| Crystal | Space group | Functional | net magnetic moment μ [μB/atom] |
|---|---|---|---|
| Pd2Sb (palladium antimonide) | P-62m | DFT (r2SCAN) | 0.00 |
| intermetallic LiPtInPb | F-43m | r2SCAN+rVV10 | 0.00 |
| ThNi2Sb2 (thorium nickel antimonide) | P4/nmm | DFT (r2SCAN) | 0.00 |
| RhGe2 (rhodium germanide) | Cmce | DFT (r2SCAN) | 0.00 |
| LuSb2O4Cl | P4/mmm | DFT (r2SCAN) | 0.00 |
| MgGaAlO4 (magnesium gallium aluminum oxide) | P4_122 | DFT (r2SCAN) | 0.00 |
| intermetallic LaPd2Pb | Pmma | r2SCAN+rVV10 | 0.00 |
| MgInRhO4 | Imma | DFT (r2SCAN) | 0.00 |
| intermetallic K2Pt3 | P-3m1 | r2SCAN+rVV10 | 0.00 |
| Ti9Mo2Re6Cd2 | I4/mmm | r2SCAN+rVV10 | 0.00 |
| RbYO2 | R-3m | r2SCAN+rVV10 | 0.00 |
| Cd2As3Cl | C2/c | r2SCAN+rVV10 | 0.00 |